First-principles data

Zr2Co2Ni in Immm by EAM (force field) -> lowest optical phonon at the zone centre (negative if imaginary) 70.28 cm⁻¹
scandium ruthenium carbide (ScRuC2) in #129 by r²SCAN -> lowest optical phonon at the zone centre (negative if imaginary) 84.12 cm⁻¹
HfTi2PdNi3Sb4 in Pm by MACE-MPA-0 (machine-learned potential) -> lowest optical phonon at the zone centre (negative if imaginary) 62.16 cm⁻¹
magnesium hexafluorotitanate (MgTiF6) in #225 by MACE-MPA-0 (machine-learned potential) -> lowest optical phonon at the zone centre (negative if imaginary) 12.39 cm⁻¹
lanthanum cobalt arsenide (LaCo6As2) in #123 by PET-OMat-S (machine-learned potential) -> lowest optical phonon at the zone centre (negative if imaginary) 91.53 cm⁻¹
magnesium zinc oxide (MgZn2O3) in #119, (110) biaxial strain, ε = -1% by GGA-PBEsol -> lowest optical phonon at the zone centre (negative if imaginary) 115.3 cm⁻¹, mean electronic relative permittivity 4.211, long-wavelength refractive index (mean over directions) 2.052
Zr8FeCoZn2 intermetallic in #139 by r²SCAN -> lowest optical phonon at the zone centre (negative if imaginary) 76.36 cm⁻¹
beta-indium monoselenide by LDA -> lowest optical phonon at the zone centre (negative if imaginary) 18.21 cm⁻¹